Formula, System, Method, Remark, Net Ir growth per cycle (200 °C) [atoms/nm²]
"AB-type Ir-on-Ir(100) thermal ALD (A = Ir(acac)3, B = Si2H6)", "doses: 10 Pa for 2 s then 100 Pa for 10 s, with 5 s purges, acac: acetylacetonate", a mean-field microkinetic model on rev-vdW-DF2 (worse than guessing on published processes), "this model missed its lab check; the model has no sink for the precursor's carbon, so any that stays limits growth; saturation is unsure, as dense layers rebuild the surface; no growth of Ir, with solid Ir3Si4 favoured; that may be false, as this functional puts deposition too far uphill", 0.00